Crystal, Symmetry, Case, Functional, Remark, Result, expt.
Tb6InSi2, Immm, (110) surface, r2SCAN meta-GGA, -, surface energy 1.2 J m⁻², -
rock-salt nickelous oxide(100), -, on: cation, r2SCAN+U, -, energy change upon CO adsorption on a metal or metalloid ion -0.50 eV; energy change upon H2O adsorption on a metal or metalloid ion -0.61 eV; adsorption energy difference (CO minus H2O) at a metal or metalloid cation site 0.11 eV, -
InSiAsO6, P312, -, r2SCAN+rVV10, -, formation energy from the elements -2.1 eV per atom, -
Ge11As9, No. 58, indium incorporated on the germanium sublattice, "r2SCAN, against HSE06's band edges", -, position of the defect's donor level below E_CBM 1.80 eV; In acceptor level above the valence band maximum 0.47 eV; depth of the defect's deepest level from the nearer band edge 0.47 eV, -
Zr3CaON3, No. 221, -, r2SCAN meta-GGA, -, atomic volume 12 Å3/atom, -
GaCoSc2(110), No. 123, -, r2SCAN meta-GGA, -, r2SCAN molecular adsorption energy of CH4 -0.15 eV, -
GdLiK2H6, No. 225, -, HSE06 hybrid DFT, -, calculated minimum direct band gap 3.76 eV; calculated band gap with SOC 3.11 eV, -
NiSn, P213, no spin, r2SCAN meta-GGA, -, formation energy from the elements 0.0 eV per atom, NiSn (phase not stated): formation enthalpy -0.325 eV/atom (298 K)
SnZn2CdLi2S6, No. 81, -, r2SCAN meta-GGA, -, atomic volume 22 Å3/atom, -
Pd5Sr(30-31), No. 191, -, r2SCAN meta-GGA, -, work function Φ 4.0 eV, -
Ga4ZrLu(001), No. 119, -, r2SCAN meta-GGA, "on the Lu side of (001), next to Lu, at a higher saddle than the lowest, with the bond at 1.23 Å", r²SCAN transition state energy for dissociative chemisorption of N2 0.01 eV, -
Ir4Ni2Sr2KSi4As2, No. 139, -, r2SCAN meta-GGA, -, ρ 8.01 g/cm^3; formation energy with respect to competing phases 119 meV/atom; atomisation energy per atom 5.13 eV per atom; N(EF) 0.34 per eV per atom, -
Sm2SiO4(SeO4), P-1, (1-10) surface, r2SCAN+rVV10, -, surface energy 0.7 J m⁻², -
GaMgCuSrS4, No. 144, -, r2SCAN meta-GGA, -, ρ 3.52 g/cm^3; formation energy with respect to competing phases 58 meV/atom; atomisation energy per atom 4.09 eV per atom, -
ZnMoN2, P63mc, -, "the study of doping limits (r2SCAN, against HSE06's band edges)", -, p-type doping limit above the VBM -1.50 eV; n-type dopability limit below the conduction-band minimum (CBM) 0.56 eV, -
Ti3CsO3, No. 12, -, r2SCAN meta-GGA, -, formation energy from the elements -2.3 eV per atom, -
Ta4Zn2AcBa5O18, No. 10, -, r2SCAN meta-GGA, -, ρ 8.31 g/cm^3; atomisation energy per atom 6.42 eV per atom; N(EF) 0.294 per eV per atom, -
Mo6CuLi11O24(10-1), No. 1, -, r2SCAN meta-GGA, -, surface energy 0.4 J m⁻², -
Bi2Gd4O9, No. 87, -, r2SCAN meta-GGA, -, formation energy from the elements -2.9 eV per atom, -
CsRbGa2O7B2, No. 20, -, r2SCAN meta-GGA, -, formation energy from the elements -2.3 eV per atom, -
AlCaNaGeO5, No. 4, -, r2SCAN meta-GGA, -, ρ 3.85 g/cm^3; formation energy with respect to competing phases 118 meV/atom; atomisation energy per atom 5.32 eV per atom, -
MgCrVO4, Imma, (110) surface, r2SCAN meta-GGA, -, adsorption energy of CO calculated with this run's functional -0.90 eV, -
BiAs3O6, P4332, -, HSE06 hybrid DFT, -, calculated VBM–CBM gap 4.5 eV, -
Au2YCa2O4Cl(0001), No. 164, another cut, r2SCAN meta-GGA, may be polar, surface energy 1.8 J m⁻², -
Pd4NiBi2Te4, No. 156, -, r2SCAN meta-GGA, -, modulus of elasticity in shear 22 GPa; Young's modulus (Y) 59 GPa, -
SnCd6Se8, No. 216, -, r2SCAN+rVV10, -, ρ 5.58 g/cm^3; formation energy with respect to competing phases 67 meV/atom; atomisation energy per atom 2.81 eV per atom, -
Ni2PrSb2, No. 129, -, r2SCAN meta-GGA, -, atomic volume 20 Å3/atom, -
TlIn16Se7S16, Pmm2, no spin, HSEsol, -, calculated VBM–CBM gap 1.0 eV, -
Cs2GeSe3, No. 12, -, r2SCAN meta-GGA, -, atomic volume 39 Å3/atom, -
Ga2Mg29Te32, No. 111, -, r2SCAN+rVV10, -, formation energy from the elements -1.0 eV per atom, -
CsPr3Ru6Ir2Si6As2, P-4m2, -, r2SCAN meta-GGA, -, Wulff-shape surface energy Σγ_hkl A_hkl/ΣA_hkl 0.74 J m⁻²; dominant facet family's share of the equilibrium crystal shape (ECS) area 71 %; flatness of the minimum-surface-energy crystal shape 4.95; elongation ratio of the Wulff shape 1; Wulff crystal sphericity 0.63; nanoparticle formation energy (size 5 nm) -0.694 eV per atom, -
C2H6BPO3, No. 143, -, r2SCAN+rVV10, -, magnetic moment per atom 0.0 Bohr magnetons per atom, -